DFT results

Formula & System & Theory & Remark & Result \\
\hline
free-standing HfO2 slab (parent phase: polar orthorhombic Pca21, orientation: (110), cation layers: 8) & polar c axis, coverage of 5 H2O per 36 Å² on each face & r2SCAN+rVV10 & not checked against measurements; some molecules are loosely bound and turn easily; sensitive to the arrangement of H & mean bond length in cation layer 1 (counted from the face with the higher vacuum level) 2.126 Å; mean bond length in cation layer 2 (counted from the face with the higher vacuum level) 2.121 Å; mean bond length in cation layer 3 (counted from the face with the higher vacuum level) 2.130 Å; mean bond length in cation layer 4 (counted from the face with the higher vacuum level) 2.129 Å; mean bond length in cation layer 5 (counted from the face with the higher vacuum level) 2.128 Å; mean bond length in cation layer 6 (counted from the face with the higher vacuum level) 2.129 Å \\
free-standing Hf0.5Zr0.5O2 slab (parent phase: polar orthorhombic Pca21, orientation: (110), cation layers: 3) & P_s along c, interleaved Hf and Zr atomic layers, nothing adsorbed & r2SCAN+rVV10 & not checked against measurements; it may have no barrier to the lower form; only metastable & mean bond length in cation layer 1 (counted from the face with the higher vacuum level) 2.040 Å; mean bond length in cation layer 2 (counted from the face with the higher vacuum level) 2.142 Å; mean bond length in cation layer 3 (counted from the face with the higher vacuum level) 2.071 Å \\
free-standing (110) film of 5 cation layers cut from zinc blende (F-43m) AlN & pristine surface, indexed using lattice parameters 4.4, 4.4 and 4.4 Å & r2SCAN+rVV10 & not checked against measurements & mean bond length in cation layer 1 (counted from the surface, mean of both faces) 1.801 Å; mean bond length in cation layer 2 (counted from the surface, mean of both faces) 1.885 Å; mean bond length in cation layer 3 (counted from the surface, mean of both faces) 1.900 Å \\
free-standing rs-MgO(110) (bulk space group Fm-3m, thickness of 16 cation layers) & no adsorbates & r2SCAN+rVV10 & not checked against measurements & mean bond length in cation layer 1 (counted from the surface, mean of both faces) 2.038 Å; mean bond length in cation layer 2 (counted from the surface, mean of both faces) 2.077 Å; mean bond length in cation layer 3 (counted from the surface, mean of both faces) 2.096 Å; mean bond length in cation layer 4 (counted from the surface, mean of both faces) 2.092 Å; mean bond length in cation layer 5 (counted from the surface, mean of both faces) 2.094 Å; mean bond length in cation layer 6 (counted from the surface, mean of both faces) 2.093 Å \\
a free-standing (110) film of 6 cation layers cut from tetragonal (P42/nmc) ZrO2 & indexed on a 3.6 × 3.6 × 5.2 Å cell, with 1 NH3 taken up on each face per 26 Å² cell & r2SCAN+rVV10 & not checked against measurements; it may have no barrier to the lower form; sensitive to the arrangement of H; only metastable & mean bond length in cation layer 1 (counted from the face with the higher vacuum level) 2.140 Å; mean bond length in cation layer 2 (counted from the face with the higher vacuum level) 2.167 Å; mean bond length in cation layer 3 (counted from the face with the higher vacuum level) 2.152 Å; mean bond length in cation layer 4 (counted from the face with the higher vacuum level) 2.158 Å; mean bond length in cation layer 5 (counted from the face with the higher vacuum level) 2.148 Å; mean bond length in cation layer 6 (counted from the face with the higher vacuum level) 2.147 Å \\
free-standing (0001) film of 4 cation layers cut from hexagonal (P-3m1) La2O3 & pristine surface, indexed using lattice parameters 3.9, 3.9 and 6.1 Å & r2SCAN+rVV10 & not checked against measurements & mean bond length in cation layer 1 (counted from the surface, mean of both faces) 2.438 Å; mean bond length in cation layer 2 (counted from the surface, mean of both faces) 2.451 Å \\
substrate-free brookite-type TiO2 film ((100) orientation, 2 cation layers) & pristine surface, indexed using lattice parameters 9.2, 5.4 and 5.1 Å & r2SCAN+rVV10 & not checked against measurements; the film left that phase as it relaxed, and what it became depends on the search & mean bond length in cation layer 1 (counted from the surface, mean of both faces) 1.849 Å \\
unsupported (11-20) nanosheet of 10 cation layers taken from the wurtzite polymorph of ZnO (P6_3mc) & with 3 adsorbed H2O per face in a 29 Å² surface unit cell & r2SCAN+rVV10 & not checked against measurements & mean bond length in cation layer 1 (counted from the surface, mean of both faces) 1.968 Å; mean bond length in cation layer 2 (counted from the surface, mean of both faces) 1.969 Å; mean bond length in cation layer 3 (counted from the surface, mean of both faces) 1.970 Å; mean bond length in cation layer 4 (counted from the surface, mean of both faces) 1.969 Å; mean bond length in cation layer 5 (counted from the surface, mean of both faces) 1.969 Å \\
unsupported (110) slab of rutile GeO2 (space group P42/mnm) containing 4 cation layers & pristine surfaces, ε_biaxial = -2% & r2SCAN+rVV10 & not checked against measurements & mean bond length in cation layer 1 (counted from the surface, mean of both faces) 1.850 Å; mean bond length in cation layer 2 (counted from the surface, mean of both faces) 1.865 Å \\
free-standing θ-Al2O3(001) slab (C2/m) with 6 cation layers & pristine surface, indexed using lattice parameters 11.8, 2.9 and 5.6 Å & r2SCAN+rVV10 & not checked against measurements; it may have no barrier to the lower form; only metastable & mean bond length in cation layer 1 (counted from the surface, mean of both faces) 1.800 Å; mean bond length in cation layer 2 (counted from the surface, mean of both faces) 1.817 Å; mean bond length in cation layer 3 (counted from the surface, mean of both faces) 1.856 Å \\